Computed values

At the PBEsol level, a (101̄0) thin film of BaO (approx. thickness 8 Å, Ca instead of the outermost Ba) shows an average nearest-neighbor distance ⟨d_NN⟩ of 2.382 Å, a thickness d from the bottommost to the topmost atom of 4.382 Å and a distance from a substituted site to the nearest host atom in the film of 2.333 Å.
At the HSE06 level, SrNiIn₄ (110) (Cmcm, no. 63) (slab thickness = 4.3 Å) (remark: doubtful) shows a DOS within ~0.2 eV of E_F of 0.533 states/eV per atom.
At the r2SCAN+rVV10 level, Ag₂PdO₂ (110) (C2/m, no. 12) (slab thickness = 8.5 Å) shows a theoretical minimum direct band gap of 0.331 eV.
According to BEEF-vdW, Zr₂TiAu (110) (P4/mmm, no. 123) (slab thickness = 8.8 Å) (remark: doubtful: it includes the strain energy of another functional's geometry) has a γ_surf of 1.6 J m⁻².
According to r2SCAN, a Pb substitutional on Si (next to 4 Ge) in Sn₃Ge₈Si₃ (P1, no. 1) (1 in every 6 substituted) has a substitutional energy of 0.5 eV.
At the PBEsol level, TaNb₃Fe₄Co₄Ga₄ (P4̄3m, no. 215) shows a mean atomic volume of 13 Å^3/atom.
According to r2SCAN, a neutral Ru vacancy in a sheet of Ag2RuBr6 (36-atom cell) (remark: doubtful) has a total spin magnetic moment of the cell of 10 Bohr magnetons.
According to HSE06, the (110) surface of SrZnSn2 (P21/m) (9.8 Å film) (remark: doubtful: it includes the strain energy of another functional's geometry) has a γ_surf of 0.5 J m⁻².
At the HSE06 level, a Ge substitutional on Ag (site 2 of 2) in Ag₃PSe₄ (Pmn2₁, no. 31) (1 in every 12 substituted) shows a theoretical largest gap near E_F of 0.894 eV and a theoretical HOMO-LUMO energy gap ΔE_HL of 0.000 eV.
At the HSE06 level, SrNiCu₂ (101̄0) (R3̄m, no. 166) (slab thickness = 4.7 Å) (remark: doubtful: it includes the strain energy of another functional's geometry) shows a γ_surf of 1.0 J m⁻².
According to PBEsol+DMFT, Co₂GaGe (Fm3̄m, no. 225) has a maximum dynamically screened moment of a d shell in the paramagnetic state of 0.351 Bohr magnetons and a maximum short-time (τ = 0) d-shell moment of 1.374 Bohr magnetons.
According to r2SCAN+SOC, a neutral Ta vacancy (next to 2 As and 4 P) in Ta₂Nb₄As₃P₃ (Cm, no. 8) (36-atom supercell) has a DOS within ~0.4 eV of E_F of 0.370 states/eV per atom.
According to LDA, a Bi substitutional on S in MgZn₃S₄ (P4̄3m, no. 215) (1 in every 16 substituted) has a total spin magnetic moment of the cell of 1 Bohr magnetons and a maximum local spin moment of 0.527 Bohr magnetons.
According to HSE06, HgZn₃S₄ (P3m1, no. 156) has a theoretical band gap of 1.9 eV.
At the r2SCAN level, a neutral O vacancy (site 4 of 5) in V₂O₅ (Cc, no. 9) (28-atom supercell) shows a total spin magnetic moment of the cell of 2 Bohr magnetons and a maximum local spin moment of 0.567 Bohr magnetons.
At the HSE06 level, Ti2Al3 (P4/m) shows a theoretical band gap of 0.0 eV.